| Compound | Case | Functional | Remark | Result |
|---|---|---|---|---|
| low-density a-InGaZnO4 model with ρ = 5.24 g·cm⁻³ | O atom (bonded to 2 In and 1 Zn at 1.95 to 2.07 Å), quenched, defect-free, sample ID 1 | r2SCAN with semicore states | such values missed their lab check; a learned potential made the glass | quadrupole coupling C_Q of ¹⁷O 5.06 MHz |
| amorphous Ga2O3 | O atom (bonded to 3 Ga; 2.81 Å from the defect) at interstitial H (charge -1; as H on metal; nearest metals Ga at 1.5 Å, Ga at 2.9 Å, Ga at 2.9 Å, Ga at 3.0 Å and Ga at 3.0 Å) | LAK on r2SCAN geometries | such values missed their lab check; a learned potential made the glass; usually not the lowest form at this charge; includes a lasting rearrangement of the glass | quadrupole coupling C_Q of ¹⁷O 5.71 MHz |
| amorphous In-Ga oxide (In:Ga = 3:1) | O atom (bonded to 4 In; 3.10 Å from the defect) at interstitial H (charge -1; as H on metal; nearest metals Ga at 1.5 Å, Ga at 3.0 Å, In at 3.0 Å, Ga at 3.1 Å and Ga at 3.2 Å) | LAK on r2SCAN geometries | such values missed their lab check; a learned potential made the glass; usually not the lowest form at this charge | quadrupole coupling C_Q of ¹⁷O 3.80 MHz |
| amorphous In-Ga-Zn oxide (In:Ga:Zn = 1:1:4) | O atom (bonded to 1 In, 1 Ga and 2 Zn; 2.67 Å from the defect) at interstitial H (charge +1; as a hydroxyl; nearest metals Zn at 2.3 Å, Zn at 2.4 Å, Zn at 2.4 Å, In at 2.5 Å and Zn at 2.6 Å) | r2SCAN meta-GGA | such values missed their lab check; a learned potential made the glass; includes a lasting rearrangement of the glass | quadrupole coupling C_Q of ¹⁷O 1.62 MHz; field-gradient asymmetry η 0.68 |
| amorphous indium gallium zinc oxide with an atomic ratio of In:Ga:Zn = 4:2:3 | O atom (neighbours In at 2.07 Å (which has 6 O), In at 2.08 Å (5 O), In at 2.19 Å (3 O); 3.32 Å from the defect) at an O vacancy holding one H (charge -1; as H on metal; the missing O was bonded to 3 In; nearest metals In at 1.4 Å, In at 2.1 Å, In at 2.3 Å, Zn at 2.9 Å and Zn at 3.3 Å) | HSE06 on r2SCAN geometries | such values missed their lab check; a learned potential made the glass; it may ionize in a larger cell; metals trap two of the electrons, and in HSE06 such forms are almost never as stable as charge +1; the sign means little, as η is near 1 | quadrupole coupling C_Q of ¹⁷O 4.66 MHz; field-gradient asymmetry η 0.98 |
| amorphous In-Ga-Zn oxide (In:Ga:Zn = 1:1:2) | O atom (bonded to 1 In, 1 Ga and 2 Zn at 1.88 to 2.12 Å), defect-free, quenched sample 2 | HSE06 on r2SCAN geometries | such values missed their lab check; a learned potential made the glass | quadrupole coupling C_Q of ¹⁷O -2.71 MHz |
| a-In-Ga-O (cation ratio In:Ga = 2:1) | O atom (bonded to 2 In and 1 Ga at 1.86 to 2.13 Å) (the higher in coupling of 2 such), quenched, defect-free, sample ID 1 | r2SCAN with semicore states | such values missed their lab check; a learned potential made the glass | quadrupole coupling C_Q of ¹⁷O 5.79 MHz |
| amorphous indium gallium zinc oxide with an atomic ratio of In:Ga:Zn = 1:3:2 | O atom (bonded to 1 In, 2 Ga and 1 Zn; 3.81 Å from the defect) at an O vacancy (charge 0; the missing O was bonded to 3 In and 1 Ga; nearest metals Ga at 1.7 Å, In at 2.2 Å, In at 2.5 Å, In at 2.6 Å and Zn at 3.1 Å) | HSE06 on r2SCAN geometries | such values missed their lab check; a learned potential made the glass | quadrupole coupling C_Q of ¹⁷O 3.17 MHz |
| amorphous indium gallium zinc oxide with an atomic ratio of In:Ga:Zn = 2:1:1 | O atom (bonded to 4 In; 3.17 Å from the defect) at interstitial H (charge +1; as a hydroxyl; nearest metals Zn at 2.4 Å, Ga at 2.5 Å, In at 2.6 Å, In at 2.7 Å and In at 2.7 Å) | LAK on r2SCAN geometries | such values missed their lab check; a learned potential made the glass | quadrupole coupling C_Q of ¹⁷O -1.42 MHz |
| amorphous In-Ga-Zn oxide (In:Ga:Zn = 2:1:2) | O atom (bonded to 2 In and 1 Zn; to 2 In and 2 Zn without the defect; 2.97 Å from the defect) at interstitial H (charge -1; as a hydroxyl; nearest metals Zn at 2.5 Å, In at 2.7 Å, Ga at 2.7 Å, Ga at 2.9 Å and Ga at 3.0 Å) | HSE06 on r2SCAN geometries | such values missed their lab check; a learned potential made the glass; it may ionize in a larger cell; metals trap two of the electrons, and in HSE06 such forms are almost never as stable as charge +1; includes a lasting rearrangement of the glass | quadrupole coupling C_Q of ¹⁷O 4.43 MHz |
| amorphous indium gallium zinc oxide with an atomic ratio of In:Ga:Zn = 10:1:1 | O atom (bonded to 4 In; 3.84 Å from the defect) at interstitial H (charge -1; as a hydroxyl; nearest metals In at 2.6 Å, In at 2.6 Å, In at 2.8 Å, In at 2.9 Å and In at 3.0 Å) | HSE06 on r2SCAN geometries | such values missed their lab check; a learned potential made the glass; it may ionize in a larger cell; metals trap two of the electrons, and in HSE06 such forms are almost never as stable as charge +1; includes a lasting rearrangement of the glass | quadrupole coupling C_Q of ¹⁷O 3.34 MHz |
| In2O3 in the amorphous phase | O atom (bonded to 3 In; 1.66 Å from the defect) at interstitial H (charge -1; as a hydroxyl; nearest metals In at 2.6 Å, In at 2.7 Å, In at 2.8 Å, In at 2.9 Å and In at 2.9 Å) | r2SCAN meta-GGA | such values missed their lab check; a learned potential made the glass; it may ionize in a larger cell; metals trap two of the electrons, and in HSE06 such forms are almost never as stable as charge +1; includes a lasting rearrangement of the glass | quadrupole coupling C_Q of ¹⁷O 3.72 MHz; field-gradient asymmetry η 0.55 |
| a-In-Ga-O (cation ratio In:Ga = 1:1) | O atom (bonded to 4 In at 2.08 to 2.23 Å), quenched, defect-free, sample ID 1 | r2SCAN meta-GGA | such values missed their lab check; a learned potential made the glass | quadrupole coupling C_Q of ¹⁷O 1.36 MHz; field-gradient asymmetry η 0.87 |
| amorphous Ga-Zn oxide (Ga:Zn = 5:1) | O atom (bonded to 2 Ga and 1 Zn; 2.71 Å from the defect) at an O vacancy (charge 0; the missing O was bonded to 2 Ga and 2 Zn; nearest metals Ga at 1.5 Å, Ga at 1.7 Å, Zn at 2.5 Å, Zn at 2.6 Å and Ga at 3.3 Å) | r2SCAN meta-GGA | such values missed their lab check; a learned potential made the glass | quadrupole coupling C_Q of ¹⁷O 5.80 MHz; field-gradient asymmetry η 0.65 |